According to r²SCAN, Sc4H11F [Cm, #8] has a cell volume per atom of 7.7 Å^3/atom.
At the LDA level, AgIn6Sb [P4/mmm, #123] shows an electronic density of states near the Fermi level (within about 0.2 eV) of 0.453 states/eV per atom.
According to r²SCAN, ScSeS [P-1] has a mh* (harmonic average over directions) of 0.330 m₀, an isotropic shear modulus μ (Hill approximation) of 32.71 GPa, a Young's modulus (Voigt–Reuss–Hill average) of 81.74 GPa, an isotropic Poisson ratio (VRH) of 0.249 and a longitudinal sound velocity vl (polycrystalline) of 4.926 km/s.
According to PBEsol+D3, B2Br3I3 [Pm, #6] (under an applied pressure of 8 GPa) has a calculated lowest direct bandgap of 2.084 eV.
According to PBEsol, AgSiBi2Te4 [P2/m] (at 2 GPa) has a cell volume per atom of 26.8 Å^3/atom.
According to HSE12, NaLi2AcP2 [P-3m1, #164] (uniaxial strain ∥ [0001]: +0.8%) has a calculated lowest direct bandgap of 2.082 eV and a median of the optical transition energies of 5.046 eV.
According to PET-OMat-S (machine-learned potential), MgAl2Se4 [Ima2] (C2 order) has an isotropic shear modulus μ (Hill approximation) of 20.96 GPa, a Young's modulus (Voigt–Reuss–Hill average) of 53.26 GPa, a highest Γ-point phonon frequency of the simulation cell of 399.1 cm^-1, a relative energy vs. P-42m ordering of 28.18 meV/atom, an isotropic Poisson ratio (VRH) of 0.270 and a longitudinal sound velocity vl (polycrystalline) of 4.282 km/s.
At the rVV10 level, Cd8Te3Se5 [Cm, #8] shows a volumetric mass density of 5.736 g cm⁻³, a mean nearest-neighbor separation of 2.730 Å, a cell length a of 14.40 Å, a cell parameter along the b axis of 9.127 Å, a unit-cell parameter c of 8.652 Å and an angle between the a and c axes of the conventional cell of 121.4 °.
According to HSE06, In3Ga2N5 [I-4m2] has a calculated E_gap of 1.14 eV.
According to r2SCAN+SOC, TiPt2Al [Fm-3m] has an electronic density of states near the Fermi level (within about 0.2 eV) of 0.748 states/eV per atom and a mean Fermi speed of 4.107 10⁵ m/s.
According to OFR2, Ta7Ni [Pm-3] has a cell volume per atom of 17.2 Å^3/atom.
At the r2SCAN+rVV10 level, Ni5In2 [Cccm, #66] shows a cell volume per atom of 13.1 Å^3/atom.
At the PBEsol level, RuInO4 [P21/c, #14] (+1.5% biaxial strain parallel to (001)) (remark: doubtful) shows a cell volume per atom of 11.8 Å^3/atom.
At the r²SCAN level, PbZn5S4Se2 [P3m1, #156] shows a calculated lowest direct bandgap of 1.328 eV.
According to rigid-ion Morse (force field), high-pressure clinoenstatite (magnesium metasilicate) (under +3.6% shear between [001] and [010]) has an energy relative to the unstrained structure of 3.120 meV/atom and a τ_shear of 2.501 GPa.
According to PBEsol, Ba2IrAu [R3m, #160] (+2.4% biaxial strain parallel to (0001)) has a cell volume per atom of 38.3 Å^3/atom.